DFT results

compound & case & method & remark & 300 °C reverse rate constant per site at unit coverages, log10(k/s⁻¹) \\
\hline
the reaction HCOOH* → CHOH* + O* on Ru(0001) precovered with 2.9 tmm per nm² & 1.02 nm² cell, tmm: trimethylenemethane & harmonic transition-state theory on r2SCAN+rVV10//rev-vdW-DF2 & the same calculation in rev-vdW-DF2 missed its lab check on clean surfaces' barriers; an adsorbed state may be short-lived; the barrier may be too high, as the path starts above the reactants' lowest state & 0.9 \\